Calculated properties

When the cleavage of CH3CCHC(CH3)O* into CH3C(O)CHCCH2* and H* on Al/Cu-terminated η2-CuAl(001) (setting with b shortest and a longest) is calculated with rev-vdW-DF2 (remark: this method missed its lab check), the energy barrier for the surface reaction from the adsorbed initial state is 0.64 eV.
When an unsupported 6-cation-layer (100) slab cleaved from ferroelectric o-HfO2 (Pca21) (polar axis c, 1×2 cell, bare, doped with 1 Ce for Hf per 51 Å² cell, dopants in the middle layers) is calculated with LDA on r2SCAN+rVV10 geometries (remark: not checked against measurements), the dopant solution energy per Ce atom, fluorite CeO2 consumed and monoclinic HfO2 released is 0.581 eV per Ce and the unsigned change in vacuum-level step relative to the undoped film is 0.09 eV.
We ran B3LYP-D4/C-PCM on the third transition state in the aqueous cleavage of the Si-N bond of Si(NH2)3-N(SiH3)2 (a cluster model of silicon nitride) by HF with H3PO4 (3 further explicit waters, etchant at 1 mol/L, its parts already together, associative path; at this point: Si-O forms and H transfer) and found that its Si(central)–N(leaving) bond length is 1.756 Å, its unsigned wavenumber of the imaginary mode is 48 cm^-1, its length of the forming Si–O bond is 2.646 Å and its angle between the forming bond and the leaving-group bond is 170 deg.
We ran rev-vdW-DF2 on Mo((CH3)3CN)2(N(CH3)2) adsorbed on Si-terminated Mo5Si3(110) and found that its net Bader charge of the adsorbate is -0.77 e, its ΔΦ (after minus before adsorption) at one adsorbate per 1.68 nm² is -1.13 eV and its highest harmonic wavenumber of the adsorbate is 3095 cm^-1.
We ran rev-vdW-DF2 on SiH2I* on acac-precovered CoSi(100) (mixed Co–Si termination, 2.6 acac ligands/nm²) (1.56 nm² cell, acac: acetylacetonate) and found that its minimum bond length from adsorbed-species silicon to surface cobalt is 2.21 Å, its shortest Si(adsorbate)–Si(surface) bond length is 2.59 Å, its minimum bond length from adsorbed-species hydrogen to surface cobalt is 1.56 Å, its minimum bond length from adsorbed-species iodine to surface cobalt is 2.68 Å, its minimum bond length from adsorbed-species iodine to surface silicon is 2.95 Å and its longest Si-H bond length in the adsorbate is 1.74 Å.
We ran HSE on Fe on Ga's site next to Mg on Ga's site in β-Ga2O3 [C2/m] (charge +1, spin 3/2, on the Ga site with 6 O at a mean 2.00 Å and the Ga site with 6 O at a mean 2.00 Å, about C1 symmetry, nucleus: O with 1 Fe at 1.91 Å and 3 Ga at 1.92 to 2.20 Å, 1.91 Å from the atom with the most spin) (remark: the ground state is unsure) and found that its isotropic hyperfine parameter a for ¹⁷O is -2.14 MHz, its anisotropic part b of the ¹⁷O hyperfine interaction (A∥ = a_iso + 2b) is 5.67 MHz, its nuclear quadrupole coupling constant of ¹⁷O is -5.83 MHz, its nuclear quadrupole coupling asymmetry η is 0.60, its site spin magnetisation (Voronoi-cell integration) is -0.080 electrons and its Np↑ − Np↓ in the atom's PAW sphere is -0.074 electrons.
We ran rev-vdW-DF2 on an ordered monolayer of the carboxylic acid C7H6O2 (R-COOH → RCOO* + H*, R = phenyl, H* on a surface anion) on bare α-Al2O3(1-102) slab (remark: not checked against measurements; a small difference, which magnifies errors) and found that its energy change per molecule added on taking the packing density from 2.74 to 4.11 per nm² (negative if energy is released) is -3.5 eV.
When a shorted capacitor of polar (Pca21) HfO2 (111) between Ru(0001) electrodes (6 cation planes thick, hcp Ru strained to fit the film, abrupt single-domain model, polarization counted from cubic fluorite, with 1/2 O added for each outermost cation at its top interface, polarized away from the top interface) is calculated with PBEsol on r2SCAN+rVV10 geometries (remark: the same calculation in HSE06 missed its lab check), the EC − EF at the interface that the polarisation points away from is 2.32 eV, the conduction-band offset from the electrode Fermi level (P toward the interface) is 2.03 eV, the Schottky barrier for holes ΦBp (P away from the contact) is 2.01 eV and the EF − EV at the interface that the polarisation points towards is 2.30 eV.
When cleavage along the (11-20) plane of hexagonal zinc [P6_3/mmc] (cut between atomic planes 1.30 Å apart) is calculated with r²SCAN, the unrelaxed separation energy at an opening displacement of 0.15 Å is 0.078 J/m^2, the unrelaxed separation energy at an opening displacement of 0.3 Å is 0.259 J/m^2, the unrelaxed separation energy at an opening displacement of 0.45 Å is 0.490 J/m^2, the unrelaxed separation energy at an opening displacement of 0.56 Å is 0.672 J/m^2, the unrelaxed separation energy at an opening displacement of 0.6 Å is 0.739 J/m^2 and the unrelaxed separation energy at an opening displacement of 0.8 Å is 1.060 J/m^2.
We ran DD-r2SCAN on Se on C's site in C [Fd-3m] (net spin 0 μB at charge +2 and 1 μB at charge +1) (remark: such values missed their lab check) and found that its reorganization energy in charge state +2, from the optimized geometry of charge state +1 is 0.67 eV, its SHR in charge state +2, from the geometry of charge state +1 is 14, its effective vibrational quantum ħΩ at charge +2 along the generalized coordinate Q between charge states +2 and +1 is 49 meV, its reorganization energy in charge state +1, from the optimized geometry of charge state +2 is 0.53 eV, its SHR in charge state +1, from the geometry of charge state +2 is 11 and its effective vibrational quantum ħΩ at charge +1 along the generalized coordinate Q between charge states +2 and +1 is 49 meV.
When an O atom (bonded to 3 In and 1 Ga; 2.97 Å from the defect) at an O vacancy with one H 4.4 Å away (charge -1; as H on metal; the missing O was bonded to 3 In; the metals nearest to the vacant site are In at 1.5 Å, In at 2.2 Å, Ga at 2.5 Å, In at 2.7 Å and In at 3.5 Å) in amorphous In-Ga-Zn oxide (In:Ga:Zn = 3:1:2) is calculated with r²SCAN (remark: such values missed their lab check; a learned potential made the glass; it may ionize in a larger cell; metals trap two of the electrons, and in HSE06 such forms are almost never as stable as charge +1; includes a lasting rearrangement of the glass), the ¹⁷O quadrupole coupling C_Q (eQV_zz/h) is 2.63 MHz and the asymmetry parameter of the nuclear quadrupole interaction is 0.33.
We ran HSE06 on r2SCAN geometries on an O atom (bonded to 3 Ga at 1.89 to 1.91 Å) in non-crystalline In-Ga oxide of metal composition In:Ga = 1:5 (defect-free, quenched sample 3) (remark: such values missed their lab check; a learned potential made the glass) and found that its ¹⁷O quadrupole coupling C_Q (eQV_zz/h) is 5.21 MHz.
We ran LAK on r2SCAN geometries on an O atom (bonded to 1 In and 2 Zn; 3.09 Å from the defect) at interstitial H (charge +1; as a hydroxyl; nearest metals In at 2.5 Å, In at 2.5 Å, In at 2.8 Å, In at 3.0 Å and In at 3.3 Å) in amorphous multicomponent oxide with In, Ga and Zn cations in a mole ratio of 4:1:1 (remark: such values missed their lab check; a learned potential made the glass) and found that its ¹⁷O quadrupole coupling C_Q (eQV_zz/h) is 4.92 MHz.
When diffusion of the pair of substitutional O and a vacancy on N sites along the Σ7 (21-30) twin boundary in WC-type TaN is calculated with RPBE (remark: not checked against measurements), the migration energy along [0001] is 3.58 eV, the migration energy along [4-510] is 4.69 eV, the lowest activation energy for migration along the boundary minus that in the bulk is 0.06 eV and the migration barrier in the easiest direction minus the bulk's, plus the segregation energy is -3.90 eV.
When the transition state of the gas-phase ligand exchange Si(CH3)4 + SiH3N(CH3)2 → Si(CH3)3(N(CH3)2) + SiH3CH3 (singlet path) is calculated with ωB97X-D3(BJ), the Si-C distance (breaking bond) is 2.25 Å, the Mayer bond index of the breaking Si···C bond is 0.60, the Si-N distance (breaking bond) is 1.84 Å, the Mayer bond index of the breaking Si···N bond is 0.75, the length of the forming Si–N bond is 1.92 Å and the Mayer bond order of the developing silicon–nitrogen bond is 0.64.
When the etch step (*NH)3SiF + HF(g) + NH3(g) → (*NH)2SiF2 + *NH2 + NH3(g) (HF breaking the Si-N back bond, with NH3 as the proton's relay; NH in place of three of the site's O neighbours) on α-cristobalite SiO2(101) with 4.9 single silanols per nm² (1.63 nm² cell) is calculated with ωB97M-V//r2SCAN+rVV10 (remark: r2SCAN+rVV10 missed its lab check on barriers; a higher saddle may lie on the way; the saddle covers only a later part of the step; the saddle covers only part of the step), the activation barrier relative to the adsorbed state is 0.87 eV, the transition state energy with respect to the separated reactants is -0.51 eV, the reverse activation energy from the adsorbed products is 0.56 eV and the overall activation barrier including product desorption (maximum energy increase from any state to a subsequent one) is 0.87 eV.
When an O atom (neighbours Ga at 1.82 Å (which has 4 O), Ga at 1.93 Å (5 O), Zn at 2.01 Å (4 O); 1.91 Å from the defect) at an O vacancy (charge +2; the missing O was bonded to 2 Ga and 1 Zn; nearest metals Zn at 2.1 Å, Ga at 2.1 Å, Ga at 2.5 Å, Ga at 3.1 Å and Ga at 3.7 Å) in non-crystalline Ga-Zn oxide of metal composition Ga:Zn = 1:1 is calculated with r2SCAN with a full core hole (remark: such values missed their lab check; a learned potential made the glass; includes a lasting rearrangement of the glass), the ΔE_onset (O K-edge XAS, relative to the same atom without the defect) is -0.11 eV and the E_centroid(with defect) − E_centroid(without defect) for the same atom's O K-edge absorption is 0.04 eV.
When an N atom (in C6H18N3Ti; bonded to 2 C and Ti, and to Si of the surface) of the adsorbed product of the step Ti(NMe2)4 → Ti(NMe2)3* + NMe2* on clean Si(100)-p(2×2) with buckled dimers (coverage 0.85 per nm²) is calculated with r2SCAN on r2SCAN+rVV10 geometries (remark: the product may have lower forms), the net Bader charge of the nitrogen atom in the ground state is -1.50 e, the final-state partial charge on N from Bader analysis, including the charge of the core hole is -1.34 e and the Bader electrons gained by the adsorbate upon core-hole creation (overestimates the charge transfer) is 0.27.
When Hf(NMe2)4 adsorbed on GaAs(100)-(2×2), ending in As-S pairs (coverage 0.78 per nm², intact) is calculated with RPBE-D3//r2SCAN+rVV10 (remark: not checked against measurements; a bond of the surface opens), the E_ads (negative for stable adsorption) is -1.03 eV.
We ran HSE06 on r2SCAN geometries on an In atom (bonded to 6 O at 2.05 to 2.50 Å) in non-crystalline In-Zn oxide of metal composition In:Zn = 2:1 (defect-free, quenched sample 5) (remark: such values missed their lab check, which had only other elements; a learned potential made the glass) and found that its nuclear quadrupole interaction constant C_Q(¹¹⁵In) is 235 MHz.
We ran rev-vdW-DF2 on the reaction Rh(CH2CHCHCH2)(Cp)* + O* → Rh(cyclo[CCHCHCHCH])(CH2CHCHCH2)* + OH* on Rh(211) precovered with 7.9 O per nm² (1.78 nm² cell) (remark: the barrier may be too high, as the path starts above the reactants' lowest state; the surface itself rearranges; the layer rearranges into a higher form than its reference, and a lower one may exist) and found that its C–H distance in the transition state, breaking bond is 1.25 Å, its forming H-O bond distance at the TS is 1.33 Å, its TS imaginary mode frequency with a frozen slab (absolute value) is 977 cm^-1, its net QTAIM charge on the adsorbate in the transition state is -0.20 e and its change in forward activation energy on including zero-point energy is -0.12 eV.
We ran HISS on the SiO2/4H-SiC(1-100) interface with one nearby Si atom replaced by C (0.3 Å into the 4H-SiC from interface 2, at a site bonded to 3 C + 1 O) (remark: one site in one model; includes a wider rearrangement of the stack; the same calculation in HSE06 missed its lab check) and found that its effective correlation energy U_eff at charge state +1 is -0.66 eV.
We ran G0W0@ωB97X-D3(BJ)//ωB97X-D3(BJ) on gaseous AlMe2Br (name: bromodimethylaluminium) (remark: not checked against measurements) and found that its binding energy of the occupied level numbered 2 from the HOMO, degenerate sets counted once is 10.9 eV, its binding energy of the occupied level numbered 3 from the HOMO, degenerate sets counted once is 11.3 eV, its binding energy of the occupied level numbered 4 from the HOMO, degenerate sets counted once is 13.9 eV, its binding energy of the occupied level numbered 5 from the HOMO, degenerate sets counted once is 14.2 eV, its binding energy of the occupied level numbered 6 from the HOMO, degenerate sets counted once is 14.4 eV and its binding energy of the occupied level numbered 7 from the HOMO, degenerate sets counted once is 22.3 eV.
When gaseous W(CO)4(PMe3) (name: tetracarbonyl(trimethylphosphine)tungsten) is calculated with binary-encounter-Bethe (BEB) theory on G0W0 levels//ωB97X-D3(BJ) (remark: not checked against measurements), the maximum total ionisation cross section by electron impact is 32.6 Å² and the E(σ_max) for electron-impact ionization is 76 eV.
When Zn_5 on O-terminated TiN(111), O filling every site of the next N layer (unreacted with the surface) is calculated with GGA-PBEsol (remark: the same calculation in r2SCAN+rVV10 missed its lab check; a larger cell may hold a lower, longer shape; an idealized termination), the energy of the non-flat (heaped or upright) geometry referenced to the flat-lying geometry is -0.13 eV.
We ran HSE on Sc on Ga's site next to interstitial N in wurtzite GaN [P63mc] (net spin 1 μB at charge 0 and 0 μB at charge -1) (remark: such values missed their lab check) and found that its reorganization energy in charge state 0, from the optimized geometry of charge state -1 is 0.97 eV, its SHR in charge state 0, from the geometry of charge state -1 is 34, its effective vibrational quantum ħΩ at charge 0 along the generalized coordinate Q between charge states 0 and -1 is 25 meV, its reorganization energy in charge state -1, from the optimized geometry of charge state 0 is 0.88 eV, its SHR in charge state -1, from the geometry of charge state 0 is 19 and its effective vibrational quantum ħΩ at charge -1 along the generalized coordinate Q between charge states 0 and -1 is 43 meV.
When the N-vacancy pair (N_{i}–V_{Nb}) in cubic niobium [Im-3m] is calculated with r²SCAN (remark: not checked against measurements), the formation energy relative to the most stable N site is 2.64 eV.
When a-Ga-Zn-O (Ga:Zn = 2:1) containing an H_i defect (168-atom sample no. 7) is calculated with r2SCAN + transition-state theory (remark: a learned potential made the glass; the activation energy is too high, to judge by measurements), the log₁₀ D_eff (cm² s⁻¹) at 100 °C, accounting for trapping in charge state -1, with the Fermi level at the conduction-band minimum is -15.2, the log₁₀ D_eff (cm² s⁻¹) at 200 °C, accounting for trapping in charge state -1, with the Fermi level at the conduction-band minimum is -12.6 and the log₁₀ D_eff (cm² s⁻¹) at 300 °C, accounting for trapping in charge state -1, with the Fermi level at the conduction-band minimum is -10.9.
When Cl on the Ni site at the (110) twin boundary in MnP-type NiSi (substituting on the most compressed Ni site, one solute atom per 0.68 nm²) is calculated with r²SCAN (remark: not checked against measurements; the solute relaxes over 1 Å off that site), the E_seg relative to a substitutional site in bulk NiSi (negative if bound) is -0.37 eV.
When gaseous GaH(OEt) (name: ethoxohydridogallium) is calculated with G0W0@ωB97X-D3(BJ)//ωB97X-D3(BJ) (remark: not checked against measurements), the binding energy of the occupied level numbered 1 from the HOMO, degenerate sets counted once is 8.1 eV, the binding energy of the occupied level numbered 2 from the HOMO, degenerate sets counted once is 10.3 eV, the binding energy of the occupied level numbered 3 from the HOMO, degenerate sets counted once is 10.6 eV, the binding energy of the occupied level numbered 4 from the HOMO, degenerate sets counted once is 11.2 eV, the binding energy of the occupied level numbered 5 from the HOMO, degenerate sets counted once is 12.3 eV and the binding energy of the occupied level numbered 6 from the HOMO, degenerate sets counted once is 13.0 eV.
When an O atom (bonded to H and C, and to Hf of the surface; donating an H bond to O) of intact adsorbed hexafluoroacetylacetone (enol) on amorphous HfO2 with 6.7 F atoms/nm² (coverage 0.84 per nm²) is calculated with HSE06 ΔSCF on r2SCAN+rVV10 geometries (remark: not checked against measurements; one small patch, and a learned potential made the glass; the surface is metastable, as it has a lower form; a bond of the surface opens), the O 1s CLS relative to the O bonded to H and C in gas-phase hexafluoroacetylacetone (Hhfac) is -0.76 eV.
When diffusion of the interstitial H in bulk C54 TiSi2 is calculated with RPBE+D4 (remark: the same calculation in r2SCAN missed its lab check), the diffusion barrier is 0.45 eV.